Task: estimate the CCSD(T)//PBE0-D3(BJ) result for the gas-phase reaction Sb(OiPr)3 → Sb(OiPr)2 + OiPr (remark: not checked against measurements).
Answer: BDE at 298 K 334.0 kJ/mol

Task: estimate the PBE0-D3(BJ) result for the gas-phase reaction Co(acac)(CO)2 → Co(CO)2 + acac (acac: acetylacetonato) (remark: not checked against measurements; a ground state's spin is unsure).
Answer: BDE at 298 K 349.1 kJ/mol and ΔS_rxn at 298 K and 1 bar 171 J/(mol K)

Q: What does r2SCAN-D4//PBE0-D3(BJ) give for the gas-phase reaction CF → C + F?
A: The BDE at 298 K is 556.9 kJ/mol.

Task: estimate the ωB97M-V//PBE0-D3(BJ) result for the gas-phase reaction Cu(hfac)2(C2H4) → Cu(hfac)2 + C2H4 (hfac: hexafluoroacetylacetonato) (remark: this method missed its lab check; a ligand is only loosely held).
Answer: BDE at 298 K 28.5 kJ/mol, G(products) − G(reactants) at 298 K and 1 bar -9 kJ/mol, G(products) − G(reactants) at 500 K and 1 bar -36 kJ/mol and G(products) − G(reactants) at 700 K and 1 bar -64 kJ/mol